Relaxed structures from a DFT study of the etch step *TaF4 + *F → TaF5(g) (the Ta is an adatom, and takes F from the terrace) on Ta(110) with 0.8 F per nm² on its terrace

They can include metastable forms and reference structures, such as a clean host or a free molecule. Learned potentials proposed many of the starting structures, and made any amorphous part.

A slab (F5Ta65), relaxed in r2SCAN+rVV10 with the first 32 atoms held:
70
Lattice="11.4097 0 0 -3.8032 10.7572 0 0 0 22.5" pbc="T T F"
Ta 0.951 1.345 6
Ta 3.803 1.345 6
Ta 6.656 1.345 6
Ta 9.508 1.345 6
Ta 0 4.034 6
Ta 2.852 4.034 6
Ta 5.705 4.034 6
Ta 8.557 4.034 6
Ta -0.951 6.723 6
Ta 1.902 6.723 6
Ta 4.754 6.723 6
Ta 7.606 6.723 6
Ta -1.902 9.412 6
Ta 0.951 9.412 6
Ta 3.803 9.412 6
Ta 6.656 9.412 6
Ta 0 0 8.329
Ta 2.852 0 8.329
Ta 5.705 0 8.329
Ta 8.557 0 8.329
Ta -0.951 2.689 8.329
Ta 1.902 2.689 8.329
Ta 4.754 2.689 8.329
Ta 7.606 2.689 8.329
Ta -1.902 5.379 8.329
Ta 0.951 5.379 8.329
Ta 3.803 5.379 8.329
Ta 6.656 5.379 8.329
Ta -2.852 8.068 8.329
Ta 0 8.068 8.329
Ta 2.852 8.068 8.329
Ta 5.705 8.068 8.329
Ta 0.946 1.332 10.645
Ta 6.641 1.343 10.644
Ta 9.505 1.333 10.633
Ta 3.797 1.362 10.642
Ta -0.007 4.021 10.634
Ta 5.712 4.027 10.648
Ta 8.555 4.022 10.636
Ta 1.896 6.71 10.631
Ta -1.895 9.416 10.648
Ta 0.955 9.419 10.649
Ta 3.831 9.443 10.586
Ta 6.661 9.4 10.636
Ta 2.854 4.061 10.685
Ta -0.936 6.734 10.687
Ta 4.757 6.728 10.689
Ta 7.616 6.706 10.654
Ta 1.903 2.715 12.834
Ta 9.511 5.344 12.83
Ta -2.835 8.085 12.831
Ta 2.87 8.142 12.795
Ta 2.816 0.047 12.882
Ta 5.649 0.026 12.896
Ta 7.655 2.637 12.897
Ta -0.921 2.653 12.87
Ta 4.804 2.679 12.868
Ta 6.744 5.269 12.894
Ta 4.736 10.737 12.902
Ta 7.534 10.732 12.884
Ta 0.933 5.331 13.009
Ta 5.732 8.083 12.965
Ta 0.024 8.186 13.14
Ta 3.805 5.427 13.156
F 5.636 6.428 14.322
F 0.941 5.555 15.082
Ta 2.146 7.199 15.185
F 0.283 7.966 15.25
F 3.419 5.662 15.294
F 2.961 8.349 16.404

A slab (F5Ta65), relaxed in r2SCAN+rVV10 with the first 32 atoms held:
70
Lattice="11.4097 0 0 -3.8032 10.7572 0 0 0 22.5" pbc="T T F"
Ta 0.951 1.345 6
Ta 3.803 1.345 6
Ta 6.656 1.345 6
Ta 9.508 1.345 6
Ta 0 4.034 6
Ta 2.852 4.034 6
Ta 5.705 4.034 6
Ta 8.557 4.034 6
Ta -0.951 6.723 6
Ta 1.902 6.723 6
Ta 4.754 6.723 6
Ta 7.606 6.723 6
Ta -1.902 9.412 6
Ta 0.951 9.412 6
Ta 3.803 9.412 6
Ta 6.656 9.412 6
Ta 0 0 8.329
Ta 2.852 0 8.329
Ta 5.705 0 8.329
Ta 8.557 0 8.329
Ta -0.951 2.689 8.329
Ta 1.902 2.689 8.329
Ta 4.754 2.689 8.329
Ta 7.606 2.689 8.329
Ta -1.902 5.379 8.329
Ta 0.951 5.379 8.329
Ta 3.803 5.379 8.329
Ta 6.656 5.379 8.329
Ta -2.852 8.068 8.329
Ta 0 8.068 8.329
Ta 2.852 8.068 8.329
Ta 5.705 8.068 8.329
Ta 0.959 1.336 10.632
Ta 9.511 1.332 10.635
Ta 3.795 1.356 10.634
Ta 6.64 1.356 10.645
Ta -0.008 4.027 10.639
Ta 8.545 4.031 10.642
Ta 1.884 6.719 10.639
Ta 7.613 6.722 10.633
Ta 3.823 9.442 10.588
Ta 6.668 9.397 10.636
Ta 5.696 4.042 10.68
Ta 2.847 4.061 10.68
Ta -0.941 6.73 10.677
Ta 4.741 6.727 10.666
Ta -1.899 9.407 10.666
Ta 0.945 9.424 10.653
Ta 1.89 2.721 12.824
Ta 9.482 5.363 12.83
Ta 2.85 8.16 12.803
Ta 5.676 0.047 12.9
Ta 2.829 0.051 12.878
Ta 7.692 2.608 12.869
Ta -0.939 2.661 12.87
Ta 4.75 2.655 12.92
Ta 6.685 5.4 12.918
Ta 5.707 8.055 12.883
Ta 8.5 8.06 12.882
Ta 4.767 10.731 12.886
Ta 7.583 10.754 12.877
Ta 0.9 5.375 13.021
Ta -0.01 8.174 13.138
Ta 3.757 5.477 13.189
F 5.354 4.28 14.27
F 0.939 5.568 15.101
Ta 2.121 7.223 15.181
F 3.444 5.717 15.306
F 0.259 7.985 15.26
F 2.912 8.383 16.411

A slab (F5Ta65), relaxed in r2SCAN+rVV10 with the first 32 atoms held:
70
Lattice="11.4097 0 0 -3.8032 10.7572 0 0 0 22.5" pbc="T T F"
Ta 0.951 1.345 6
Ta 3.803 1.345 6
Ta 6.656 1.345 6
Ta 9.508 1.345 6
Ta 0 4.034 6
Ta 2.852 4.034 6
Ta 5.705 4.034 6
Ta 8.557 4.034 6
Ta -0.951 6.723 6
Ta 1.902 6.723 6
Ta 4.754 6.723 6
Ta 7.606 6.723 6
Ta -1.902 9.412 6
Ta 0.951 9.412 6
Ta 3.803 9.412 6
Ta 6.656 9.412 6
Ta 0 0 8.329
Ta 2.852 0 8.329
Ta 5.705 0 8.329
Ta 8.557 0 8.329
Ta -0.951 2.689 8.329
Ta 1.902 2.689 8.329
Ta 4.754 2.689 8.329
Ta 7.606 2.689 8.329
Ta -1.902 5.379 8.329
Ta 0.951 5.379 8.329
Ta 3.803 5.379 8.329
Ta 6.656 5.379 8.329
Ta -2.852 8.068 8.329
Ta 0 8.068 8.329
Ta 2.852 8.068 8.329
Ta 5.705 8.068 8.329
Ta 0.949 1.342 10.64
Ta 3.803 1.343 10.64
Ta 9.504 1.347 10.639
Ta 6.649 1.356 10.648
Ta -0.017 4.029 10.633
Ta 5.699 4.035 10.645
Ta 8.548 4.041 10.633
Ta 1.886 6.699 10.626
Ta 7.609 6.737 10.649
Ta 6.657 9.414 10.643
Ta 3.83 9.452 10.582
Ta 2.852 4.04 10.667
Ta -0.941 6.723 10.707
Ta 4.754 6.727 10.665
Ta -1.912 9.412 10.66
Ta 0.948 9.402 10.678
Ta 1.921 2.684 12.833
Ta 6.646 5.365 12.832
Ta 2.89 8.119 12.769
Ta 2.818 0.017 12.87
Ta 5.679 0.013 12.896
Ta 8.527 0.007 12.89
Ta 11.341 0.03 12.895
Ta -0.946 2.705 12.884
Ta 4.792 2.659 12.875
Ta 7.651 2.68 12.882
Ta 9.496 5.369 12.919
Ta 5.71 8.086 12.906
Ta 8.455 8.148 12.905
Ta 0.978 5.314 12.972
Ta 3.838 5.395 13.151
Ta 0.013 8.166 13.158
F -1.655 7.025 14.287
F 0.992 5.602 15.057
Ta 2.254 7.197 15.169
F 3.529 5.63 15.252
F 0.457 8.046 15.303
F 3.161 8.279 16.387

A slab (F5Ta65), relaxed in r2SCAN+rVV10 with the first 32 atoms held:
70
Lattice="11.4097 0 0 -3.8032 10.7572 0 0 0 22.5" pbc="T T F"
Ta 0.951 1.345 6
Ta 3.803 1.345 6
Ta 6.656 1.345 6
Ta 9.508 1.345 6
Ta 0 4.034 6
Ta 2.852 4.034 6
Ta 5.705 4.034 6
Ta 8.557 4.034 6
Ta -0.951 6.723 6
Ta 1.902 6.723 6
Ta 4.754 6.723 6
Ta 7.606 6.723 6
Ta -1.902 9.412 6
Ta 0.951 9.412 6
Ta 3.803 9.412 6
Ta 6.656 9.412 6
Ta 0 0 8.329
Ta 2.852 0 8.329
Ta 5.705 0 8.329
Ta 8.557 0 8.329
Ta -0.951 2.689 8.329
Ta 1.902 2.689 8.329
Ta 4.754 2.689 8.329
Ta 7.606 2.689 8.329
Ta -1.902 5.379 8.329
Ta 0.951 5.379 8.329
Ta 3.803 5.379 8.329
Ta 6.656 5.379 8.329
Ta -2.852 8.068 8.329
Ta 0 8.068 8.329
Ta 2.852 8.068 8.329
Ta 5.705 8.068 8.329
Ta 0.936 1.324 10.626
Ta 9.492 1.355 10.633
Ta 5.7 4.039 10.65
Ta 8.546 4.031 10.647
Ta 2.866 4.054 10.613
Ta 1.907 6.721 10.649
Ta 7.62 6.723 10.642
Ta -1.888 9.4 10.632
Ta 0.951 9.401 10.647
Ta 3.799 9.425 10.641
Ta 6.657 9.415 10.61
Ta 3.799 1.337 10.702
Ta 6.643 1.356 10.657
Ta -0.006 4.027 10.701
Ta -0.937 6.715 10.657
Ta 4.761 6.734 10.659
Ta 1.846 2.611 12.767
Ta 6.632 5.376 12.831
Ta 2.859 8.047 12.831
Ta 8.57 0.029 12.88
Ta 7.621 2.692 12.908
Ta 9.453 5.396 12.877
Ta -2.828 8.09 12.879
Ta -0.002 8.083 12.908
Ta 5.734 8.109 12.872
Ta 1.937 10.713 12.877
Ta 7.537 10.66 12.865
Ta 10.375 2.695 12.967
Ta 3.813 5.394 13.047
Ta -0.919 10.677 12.967
Ta 4.807 2.702 13.09
Ta 0.942 5.434 13.088
F 2.448 1.355 14.593
F 0.473 2.76 14.603
Ta 2.568 3.638 14.958
F 4.401 2.789 15.186
F 1.16 5.088 15.185
F 3.721 5.268 15.195

A slab (F5Ta65), relaxed in r2SCAN+rVV10 with the first 32 atoms held:
70
Lattice="11.4097 0 0 -3.8032 10.7572 0 0 0 22.5" pbc="T T F"
Ta 0.951 1.345 6
Ta 3.803 1.345 6
Ta 6.656 1.345 6
Ta 9.508 1.345 6
Ta 0 4.034 6
Ta 2.852 4.034 6
Ta 5.705 4.034 6
Ta 8.557 4.034 6
Ta -0.951 6.723 6
Ta 1.902 6.723 6
Ta 4.754 6.723 6
Ta 7.606 6.723 6
Ta -1.902 9.412 6
Ta 0.951 9.412 6
Ta 3.803 9.412 6
Ta 6.656 9.412 6
Ta 0 0 8.329
Ta 2.852 0 8.329
Ta 5.705 0 8.329
Ta 8.557 0 8.329
Ta -0.951 2.689 8.329
Ta 1.902 2.689 8.329
Ta 4.754 2.689 8.329
Ta 7.606 2.689 8.329
Ta -1.902 5.379 8.329
Ta 0.951 5.379 8.329
Ta 3.803 5.379 8.329
Ta 6.656 5.379 8.329
Ta -2.852 8.068 8.329
Ta 0 8.068 8.329
Ta 2.852 8.068 8.329
Ta 5.705 8.068 8.329
Ta 0.951 1.354 10.639
Ta 0.009 4.016 10.645
Ta -0.937 6.7 10.642
Ta 1.89 6.718 10.627
Ta 4.705 6.683 10.602
Ta -1.912 9.408 10.649
Ta 3.802 9.428 10.647
Ta 6.681 9.455 10.578
Ta 9.5 1.336 10.682
Ta 3.805 1.352 10.661
Ta 6.657 1.357 10.659
Ta 2.867 4.047 10.693
Ta 5.719 4.039 10.662
Ta 8.568 4.021 10.653
Ta 7.609 6.716 10.668
Ta 0.94 9.419 10.657
Ta 5.66 8.066 12.687
Ta 2.793 0.005 12.883
Ta 5.651 0.096 12.868
Ta -0.916 2.642 12.902
Ta 7.645 2.647 12.876
Ta 1.925 2.682 12.898
Ta 4.729 2.779 12.885
Ta -1.778 5.283 12.887
Ta 1.023 5.361 12.859
Ta -0.093 8.072 12.853
Ta 2.715 8.142 12.927
Ta 7.581 10.727 12.864
Ta 6.678 5.379 12.954
Ta -2.831 8.03 12.957
Ta 3.879 5.497 13.207
Ta 4.756 10.68 13.181
F 8.215 6.263 14.258
Ta 4.814 8.045 15.143
F 2.823 8.278 15.055
F 4.144 6.104 15.261
F 4.687 10.062 15.291
F 6.329 7.752 16.205

A slab (F5Ta65), relaxed in r2SCAN+rVV10 with the first 32 atoms held:
70
Lattice="11.4097 0 0 -3.8032 10.7572 0 0 0 22.5" pbc="T T F"
Ta 0.951 1.345 6
Ta 3.803 1.345 6
Ta 6.656 1.345 6
Ta 9.508 1.345 6
Ta 0 4.034 6
Ta 2.852 4.034 6
Ta 5.705 4.034 6
Ta 8.557 4.034 6
Ta -0.951 6.723 6
Ta 1.902 6.723 6
Ta 4.754 6.723 6
Ta 7.606 6.723 6
Ta -1.902 9.412 6
Ta 0.951 9.412 6
Ta 3.803 9.412 6
Ta 6.656 9.412 6
Ta 0 0 8.329
Ta 2.852 0 8.329
Ta 5.705 0 8.329
Ta 8.557 0 8.329
Ta -0.951 2.689 8.329
Ta 1.902 2.689 8.329
Ta 4.754 2.689 8.329
Ta 7.606 2.689 8.329
Ta -1.902 5.379 8.329
Ta 0.951 5.379 8.329
Ta 3.803 5.379 8.329
Ta 6.656 5.379 8.329
Ta -2.852 8.068 8.329
Ta 0 8.068 8.329
Ta 2.852 8.068 8.329
Ta 5.705 8.068 8.329
Ta 9.501 1.34 10.642
Ta 2.828 4 10.622
Ta 5.706 4.047 10.65
Ta 8.567 4.03 10.648
Ta 1.913 6.729 10.65
Ta 4.779 6.759 10.585
Ta -1.905 9.405 10.642
Ta 0.943 9.421 10.648
Ta 6.655 9.412 10.643
Ta 0.954 1.35 10.661
Ta 6.65 1.348 10.658
Ta 3.799 1.352 10.669
Ta 0.008 4.032 10.669
Ta -0.946 6.719 10.658
Ta 7.614 6.711 10.652
Ta 3.789 9.415 10.652
Ta 2.831 0.017 12.829
Ta -0.927 2.674 12.829
Ta 3.813 5.394 12.761
Ta 7.641 2.668 12.876
Ta 6.664 5.353 12.907
Ta 9.469 5.406 12.871
Ta -0.032 8.094 12.877
Ta 2.826 8.069 12.908
Ta 5.693 8.051 12.888
Ta 8.51 8.079 12.891
Ta 1.94 10.73 12.871
Ta 4.781 10.716 12.892
Ta 7.605 10.755 12.884
Ta 1.899 2.686 13.113
Ta 4.793 2.728 13.147
Ta 0.974 5.428 13.147
F 4.491 2.804 15.11
F 1.145 5.168 15.11
F 2.12 2.998 15.167
Ta 3.318 4.692 15.352
F 4.949 4.864 16.257
F 2.935 6.285 16.259
